Calculated properties

Within r2SCAN+rVV10, a 2D sheet of Hf3SnSe8 in P2/m, #10 (1 layer) (remark: doubtful: it includes the strain energy of another functional's geometry) is found to have a formation energy of -1.2 eV/atom.
BaAgSn in P4/nmm, #129 was studied in PBEsol+SOC, where its formation energy equals -0.5 eV/atom.
Within DFT-r2SCAN, MgPd3Au3 in P63/m, #176 is found to have a formation energy of -0.3 eV/atom.
YPtZnAl2 in I4mm was studied in DFT (LDA) (remark: doubtful: it includes the strain energy of another functional's geometry), where its formation energy equals -0.8 eV/atom.